formula & case & theory & remark & result \\
\hline
adlayer of Me-amd on Al-terminated NiAl(100) & 1.49 nm² cell, Me-amd: N,N'-dimethylacetamidinate & rev-vdW-DF2 & not checked against measurements & integral formation energy per adsorbate at 0.7 nm⁻² coverage, vs. CH$_4$(g), NH$_3$(g) and H$_2$(g) 1.58 eV; integral formation energy per adsorbate at 1.3 nm⁻² coverage, vs. CH$_4$(g), NH$_3$(g) and H$_2$(g) 1.63 eV; integral formation energy per adsorbate at 2.0 nm⁻² coverage, vs. CH$_4$(g), NH$_3$(g) and H$_2$(g) 1.70 eV; integral formation energy per adsorbate at 2.7 nm⁻² coverage, vs. CH$_4$(g), NH$_3$(g) and H$_2$(g) 1.74 eV; integral formation energy per adsorbate at 3.3 nm⁻² coverage, vs. CH$_4$(g), NH$_3$(g) and H$_2$(g) 2.01 eV; integral formation energy per adsorbate at 4.0 nm⁻² coverage, vs. CH$_4$(g), NH$_3$(g) and H$_2$(g) 2.51 eV \\
adlayer of atomic Al on Al/Cu-terminated θ-CuAl2(101) & lateral cell area: 1.41 nm² & r2SCAN+rVV10//rev-vdW-DF2 & not checked against measurements & integral formation energy per adsorbate at 0.7 nm⁻², Al(s) reference -0.05 eV; integral formation energy per adsorbate at 2.1 nm⁻², Al(s) reference -0.11 eV; integral formation energy per adsorbate at 4.3 nm⁻², Al(s) reference -0.14 eV; integral formation energy per adsorbate at 12.8 nm⁻², Al(s) reference -0.07 eV; integral formation energy per adsorbate at 14.9 nm⁻², Al(s) reference -0.03 eV \\